crystal  symmetry  theory  linear dichroism of the N K edge [Mb]  depth of the N K edge's first peak under the conduction band by the Bethe-Salpeter equation [eV]
orthorhombic ZnN$_2$O$_2$F$_4$  Pmmn  BSE on r2SCAN  25.38  6.0
cubic ordered In$_{0.25}$Ga$_{0.75}$N  P$\bar{4}$3m  BSE on r2SCAN  0.00  -2.6
Ga3N2O2F11  P-1  BSE on r2SCAN  26.00  7.8
monoclinic GeN$_2$S$_2$O$_8$F$_6$  P2$_1$/c  BSE on r2SCAN  25.54  7.2
Mo(PO4)N  P4/n  BSE on r2SCAN  11.33  1.6
α-NF3  Pnma  BSE on r2SCAN  20.29  9.3
orthorhombic NOBF$_4$  Pnma  BSE on r2SCAN  21.49  8.5
BNSO5F2  P1  BSE on r2SCAN  25.45  7.3
rhombohedral H$_3$O$_4$N  R$\bar{3}$  BSE on r2SCAN  21.73  7.0
(NO)(SO3F)  R3m  BSE on r2SCAN  25.21  5.1